DFT results

r2SCAN+SOC gives the V_{Ag}^× defect (site 2 of 4) in Ag7Cu (P4/mmm) (supercell of 32 atoms) a density of states within about 0.4 eV of the Fermi energy of 0.270 states/eV per atom.

r2SCAN meta-GGA gives the Y_{Ca} defect in Sr2CaTaO6 (P21/c) (substituted fraction x = 1/4) a density of states within about 0.4 eV of the Fermi energy of 0.913 states/eV per atom.